Crystal & Case & Functional & Shortest bond from adsorbate N to surface Ru [Å] & N-H bond length within the adsorbate [Å] & N-N bond length within the adsorbate [Å] \\
\hline
N$_{2}$H$_{4}$ on Ru(10-15) precovered with 1.8 ethylbenzene molecules per nm² & 1.69 nm² cell, PhEt: ethylbenzene & rev-vdW-DF2 & 2.20 & 1.03 & 1.46 \\